First-principles data

Calculations on heavily doped SiGe (F-43m) with 1.56% substitution of Si by Ga ([Ga] = 3.7×10²⁰ cm⁻³) (ordered alloy, neutral dopants in a periodic supercell, undoped r2SCAN lattice parameters, without SOC) with TASK on r2SCAN geometries (remark: the same calculation in HSE06 missed its lab check) yield a m_opt (pristine host, rigid-band model, equal hole density) of 0.273 m_0 and an unscreened plasma energy E_p for an equal density of holes in the frozen band structure of the undoped crystal of 1.36 eV.
Calculations on the 4H polytype of SiC (P6₃mc) with antimony substituted for 2.78% of its silicon atoms (1.3×10²¹ dopants per cm³) (neutral dopant in a periodic supercell, quasi-cubic site with 4 C neighbors, undoped r2SCAN lattice parameters, 3m site symmetry, without SOC) with r2SCAN (remark: the same calculation in HSE06 missed its lab check; another form is close in energy, and other methods may prefer it) yield a rigid-band electron optical effective mass of the undoped host at equal carrier density of 0.443 m_0 and an unscreened ħω_p (undoped host, rigid bands, same electron concentration) of 2.04 eV.
With TASK on r2SCAN geometries, we obtain for the Fd-3m silicon host with gallium impurities at 3.12% occupancy of the Si site (1.5×10²¹ cm⁻³) (neutral dopants in a periodic supercell, undoped r2SCAN lattice parameters, without SOC) (remark: the same calculation in HSE06 missed its lab check) a m_opt (pristine host, rigid-band model, equal hole density) of 0.362 m_0 and an unscreened plasma energy E_p for an equal density of holes in the frozen band structure of the undoped crystal of 2.43 eV.
Calculations on antimony-doped Si3Ge (P-4m2) containing 7.5×10²⁰ cm⁻³ of substitutional Sb_Ge (6.25% of that sublattice) (ordered alloy, neutral dopants in a periodic supercell, undoped r2SCAN lattice parameters, without SOC) with TASK on r2SCAN geometries (remark: the same calculation in HSE06 missed its lab check; the sampled k-points may miss some valleys) yield an optical effective mass of the undoped host with the same number of electrons added in a jellium background of 0.432 m_0 and an unscreened Drude plasma energy with the dopants replaced by jellium at the same free-electron density of 1.55 eV.
Calculations on Si3Ge (space group P-4m2) with 12.5% of the Ge atoms replaced by As (1.5×10²¹ cm⁻³) (ordered alloy, neutral dopants in a periodic supercell, undoped r2SCAN lattice parameters, without SOC) with HSE06 on r2SCAN geometries (remark: this method missed its lab check) yield a rigid-band electron optical effective mass of the undoped host at equal carrier density of 0.446 m_0 and an unscreened ħω_p (undoped host, rigid bands, same electron concentration) of 2.16 eV.
Calculations on 2H-WS2:As (P63/mmc, 6.25% S-site substitution, [As] = 2.3×10²¹ cm⁻³) (bulk layered structure, periodically repeated neutral impurities, r2SCAN+rVV10 lattice of the pure host, spin-orbit coupling not included) with TASK on r2SCAN+rVV10 geometries (remark: the same calculation in HSE06 missed its lab check) yield a m_opt (pristine host, rigid-band model, equal hole density) of 0.829 m_0 and an unscreened plasma energy E_p for an equal density of holes in the frozen band structure of the undoped crystal of 1.96 eV.
Calculations on heavily doped SiGe (F-43m) with 3.7% substitution of Si by B ([B] = 8.7×10²⁰ cm⁻³) (ordered alloy, neutral dopants in a periodic supercell, undoped r2SCAN lattice parameters, without SOC) with TASK on r2SCAN geometries (remark: the same calculation in HSE06 missed its lab check) yield a m_opt (pristine host, rigid-band model, equal hole density) of 0.301 m_0 and an unscreened plasma energy E_p for an equal density of holes in the frozen band structure of the undoped crystal of 1.99 eV.
With LAK on r2SCAN+rVV10 geometries, we obtain for 2H-WSe2 (space group P63/mmc) with Ta replacing 2% of the W atoms (3.2×10²⁰ cm⁻³) (bulk layered structure, periodically repeated neutral impurities, r2SCAN+rVV10 lattice of the pure host, spin-orbit coupling not included) (remark: the same calculation in HSE06 missed its lab check) a m_opt (pristine host, rigid-band model, equal hole density) of 0.827 m_0 and an unscreened plasma energy E_p for an equal density of holes in the frozen band structure of the undoped crystal of 0.733 eV.